Calculated properties

When a freestanding anatase (I41/amd) TiO2 (112) slab with 6 cation layers (adsorbate-free) is calculated with one-shot HSE06 on r2SCAN+rVV10 orbitals and geometries (remark: not checked against measurements; these methods wrongly put other TiO2 phases below rutile), the relative energy E_rel (bulk P42/mnm rutile = 0) is 169.9 meV per cation and the E_bulk(parent crystal) − E_bulk(rutile, P42/mnm) is -90.5 meV per cation.